Computed values

- tetragonal Eu3Rh4Si16 (space group I4/mmm): PBE+U net magnetic moment μ 0.30 μB per atom
- tetragonal BiCu2GaSe4 (space group I-4): PET-OMat-S (machine-learned potential) formation enthalpy -0.30 eV per atom